According to PET-OMat-S (machine-learned potential), Na2LiBi3ZrS8 (C2/m) has a bulk modulus of 37 GPa.
According to MACE-MPA-0 (machine-learned potential), Hf2TiO (Cc) has a bulk modulus of 164 GPa.
According to DFT-PBEsol, Ta2P (No. 140) has a bulk modulus of 237 GPa.
At the DFT-PBEsol level, InRuNi2C (No. 123) shows a bulk modulus of 230 GPa.
At the MACE-MPA-0 (machine-learned potential) level, Gd3Pb7 (No. 65) shows a bulk modulus of 47 GPa.
According to GAM, cubic perovskite BaSiO3 has a bulk modulus of 162 GPa.
According to SevenNet-0 (machine-learned potential), ordered Mg0.125Zn0.875S0.625Se0.375 (No. 156) has a bulk modulus of 63 GPa.
At the DFT-PBEsol level, Mg3Zn4Si2 (No. 189) shows a bulk modulus of 74 GPa.
At the SG4 level, ordered CdS0.25Se0.5Te0.25 (No. 123) shows a bulk modulus of 69 GPa.
At the EAM (force field) level, Ta2Ti3 (No. 12) shows a bulk modulus of 132 GPa.
At the PET-OMat-S (machine-learned potential) level, Cu3AsSe4 (No. 215) shows a bulk modulus of 64 GPa.
According to PET-MAD-S 1.6 (machine-learned potential), FrAgCu2S2 (C2/c) (P-1 order) (remark: doubtful: it relaxed to a cell whose proportions differ from the given one's by over 8%) has a bulk modulus of 13 GPa.
At the DFT-HSE06 level, Mg2Sc6O (No. 225) shows a bulk modulus of 65 GPa.
According to MACE-MPA-0 (machine-learned potential), Y5Sc3Sb8 (No. 166) has a bulk modulus of 61 GPa.
At the DFT-r2SCAN level, Ti4GaS8 (No. 216) shows a bulk modulus of 69 GPa.
At the MACE-MPA-0 (machine-learned potential) level, VCrAs2 (No. 26) shows a bulk modulus of 92 GPa.